Computed values

At the HSE06 level, AlGa$_2$Pt$_2$ (P$\bar{3}$m1) shows a theoretical bandgap energy of 0.0 eV.
At the r²SCAN level, TiTaCu (P4/nmm) shows an enthalpy of formation of -0.1 eV per atom.